First-principles data

[r2SCAN meta-GGA] Fe12Ga2SiGe in I4/mmm, no. 139 (remark: doubtful: it includes the strain energy of another functional's geometry): energy of mixing from Fe6GaSi and Fe6GaGe in the P4/mmm structure = -0.718 meV/atom